DFT results

Task: estimate the LDA result for orthorhombic Mo1 Nb1 O8 Ti2 [C222].
Answer: total magnetic moment per atom 0.21 μB per atom

Q: What does PBEsol+SOC give for FePd2Au [P4/mmm] (spins parallel)?
A: The total magnetic moment per atom is 0.88 μB per atom.